Calculated properties

Task: estimate the r2SCAN meta-GGA result for monoclinic InNb3O9 [P2_1].
Answer: heat of formation -2.66 eV per atom

Task: estimate the r²SCAN+rVV10 result for RbLiCl2 [Cmcm].
Answer: heat of formation -2.21 eV per atom

Q: What does r2SCAN meta-GGA give for rhombohedral CaHgO2 [R-3m]?
A: The heat of formation is -1.92 eV per atom.

Task: estimate the r2SCAN meta-GGA result for WNiP2 [P63/mmc].
Answer: heat of formation -0.51 eV per atom

Task: estimate the r2SCAN meta-GGA result for orthorhombic BaCu2SiS4 [I222].
Answer: heat of formation -1.06 eV per atom

Task: estimate the r2SCAN meta-GGA result for monoclinic Mg(BF4)F [C2/c].
Answer: heat of formation -3.39 eV per atom

Task: estimate the r2SCAN meta-GGA result for NASICON-type silver zirconium phosphate.
Answer: heat of formation -2.75 eV per atom

Task: estimate the r2SCAN meta-GGA result for tetragonal CaAgInF6 [P4_2nm].
Answer: heat of formation -2.89 eV per atom

Task: estimate the r2SCAN meta-GGA result for NaInSi2O6 pyroxene.
Answer: heat of formation -2.64 eV per atom

Q: What does r²SCAN+rVV10 give for monoclinic Ba2Mg2P3 [C2/m]?
A: The heat of formation is -1.15 eV per atom.

Task: estimate the r²SCAN+rVV10 result for orthorhombic AlPSe2S2 [P222].
Answer: heat of formation -0.55 eV per atom

Task: estimate the r2SCAN meta-GGA result for Ca2CdP2 [Cmc21].
Answer: heat of formation -1.09 eV per atom

Q: What does r2SCAN meta-GGA give for cubic Ti4ON3 [Pm-3m]?
A: The heat of formation is -2.10 eV per atom.

Q: What does r2SCAN meta-GGA give for rhombohedral La2SF4 [R-3m]?
A: The heat of formation is -4.06 eV per atom.

Task: estimate the r2SCAN meta-GGA result for huntite-type erbium aluminum borate.
Answer: heat of formation -3.09 eV per atom

Task: estimate the r²SCAN+rVV10 result for TlSmS2 [R-3m].
Answer: heat of formation -1.71 eV per atom

Q: What does r²SCAN+rVV10 give for orthorhombic K2CuBr3 [Pnma]?
A: The heat of formation is -1.43 eV per atom.

Q: What does r²SCAN+U give for Ca3MgFe2(CO3)6 [P-1]?
A: The heat of formation is -2.18 eV per atom.

Q: What does r²SCAN+rVV10 give for orthorhombic Sc2O2BrCl [Pmm2]?
A: The heat of formation is -3.20 eV per atom.

Task: estimate the r2SCAN meta-GGA result for olivine-type CaYGaO4.
Answer: heat of formation -3.10 eV per atom

Q: What does r2SCAN meta-GGA give for tetragonal YTOS (Y2Ti2O5S2) [I4/mmm]?
A: The heat of formation is -3.20 eV per atom.

Q: What does r²SCAN+rVV10 give for monoclinic SrCa4Se5 [C2/m]?
A: The heat of formation is -2.34 eV per atom.

Task: estimate the r2SCAN meta-GGA result for delta-Pd2Al3.
Answer: heat of formation -0.80 eV per atom

Q: What does r2SCAN meta-GGA give for trigonal BaGaTeO6 [P-31c]?
A: The heat of formation is -1.76 eV per atom.